Crystal	Space group	Functional	ρ_calc [g/cm3]	Decomposition energy ΔEd (compound minus competing phases) [meV per atom]	E_coh per atom [eV per atom]	DOS(EF) [per eV per atom]
Co7Ge6Sc4	Im-3m	r²SCAN	7.18	-27	4.80	0.30
O16Rb9Sc8	Pmm2	r2SCAN+rVV10	3.86	71	5.48	0.14